Task: estimate the HSE result for Sn4MoBa12P11 [P1, no. 1].
Answer: calculated bandgap 0.50 eV